Calculated properties

DFT (LDA) gives polar orthorhombic (Pca21) Hf$_{0.5}$Zr$_{0.5}$O$_{2}$ with Ce on 6.25% of the cation sites ((111) film at -1% biaxial strain, one quasi-random Hf15Zr15Ce2O64 cell, single domain, axis 1 the long one and 3 along the polarization as counted from fluorite) (remark: not checked against measurements) an elastic constant C44 of 89 GPa, an elastic constant C55 of 95 GPa and an elastic constant C66 of 133 GPa.
DFT (LDA) gives polar orthorhombic (Pca21) HfO$_{2}$ with Ti on 6.25% of the cation sites ((001) film at 0% biaxial strain, one quasi-random Hf30Ti2O64 cell, single domain, axis 1 the long one and 3 along the polarization as counted from fluorite) (remark: not checked against measurements) an elastic constant C44 of 94 GPa, an elastic constant C55 of 98 GPa and an elastic constant C66 of 142 GPa.